Computed values

r²SCAN-D4//ωB97X-D3(BJ) predicts that the splitting of a free PH₂F molecule into neutral PHF and H fragments (remark: not checked against measurements) has a bond dissociation energy (BDE) at 0 K of 3.17 eV.
ωB97M-V//ωB97X-D3(BJ) gives the unimolecular gas-phase decomposition of Mo(C₆H₆)(CO)₂ to Mo(C₆H₆)(CO) + CO (remark: not checked against measurements; far from the other functionals) a bond dissociation energy (BDE) at 0 K of 1.86 eV.
B2GP-PLYP-D3(BJ)//ωB97X-D3(BJ) gives the gas-phase dissociation SiOClBr → SiClBr + O (remark: not checked against measurements) a bond dissociation energy (BDE) at 0 K of 5.47 eV.
r²SCAN-D4//ωB97X-D3(BJ) gives the splitting of a free GeHCl molecule into neutral GeCl and H fragments (remark: not checked against measurements) a bond dissociation energy (BDE) at 0 K of 2.71 eV.